PBE run on Rb₃NbO₈ (I4̄2m, No. 121) (remark: doubtful) finished: hole eff. mass (directional harmonic avg.) = 4.607 mₑ
PBEsol run on ordered Mg₀.₃₇₅Zn₀.₆₂₅O (Cm, No. 8), -1.5% uniaxial deformation along [100] finished: hole eff. mass (directional harmonic avg.) = 0.697 mₑ, strain-induced change in total energy = 1.034 meV/atom, tension-positive uniaxial stress = -1.681 GPa
PBEsol run on ordered Si₂.₅Ge₀.₅N₄ (Pm, No. 6), ε_biax = -2.4% in the (100) plane, all other strains zero finished: hole eff. mass (directional harmonic avg.) = 1.094 mₑ, strain-induced change in total energy = 23.11 meV/atom, half-trace of the in-plane stress tensor (compression negative) = -14.79 GPa
vdW-DF-cx run on TiO₂-II (Pbcn, No. 60), +2% uniaxial deformation along [010] finished: hole eff. mass (directional harmonic avg.) = 1.120 mₑ; vs experimental value: unstrained TiO2 (anatase, I41/amd): hole mass 0.8 m_e
vdW-DF-cx run on Sc₂GaAlO₆ (Cm, No. 8), lattice fixed to that of In₂GaAlO₆ (remark: doubtful) finished: hole eff. mass (directional harmonic avg.) = 2.207 mₑ
PBE run on HfO₂ (P4₂/nmc, No. 137), +1.5% equibiaxial strain in (001) (remark: doubtful) finished: hole eff. mass (directional harmonic avg.) = 1.523 mₑ
PBE+D3(BJ) run on LiOH (P4/nmm, No. 129), +2% equibiaxial strain in (001) finished: hole eff. mass (directional harmonic avg.) = 1.810 mₑ, strain-induced change in total energy = 1.269 meV/atom, half-trace of the in-plane stress tensor (compression negative) = 1.448 GPa
PBEsol run on Cu₂InAlO₄ (C2/m, No. 12), +1% equibiaxial strain in (010) (remark: doubtful) finished: hole eff. mass (directional harmonic avg.) = 3.211 mₑ
PBEsol run on Pb2TiSnO6 (P4/mmm) (remark: doubtful) finished: hole eff. mass (directional harmonic avg.) = 0.495 mₑ
PBE run on Pb₃MgNb₂O₉ (P3̄m1, No. 164) finished: hole eff. mass (directional harmonic avg.) = 0.490 mₑ
PBE run on Sr2MnO4 (I4/mmm) (remark: doubtful) finished: hole eff. mass (directional harmonic avg.) = 1.842 mₑ
PBEsol run on InGa₅N₆ (Cm, No. 8), +1% equibiaxial strain in (001) finished: hole eff. mass (directional harmonic avg.) = 0.379 mₑ, strain-induced change in total energy = 2.231 meV/atom, half-trace of the in-plane stress tensor (compression negative) = 3.054 GPa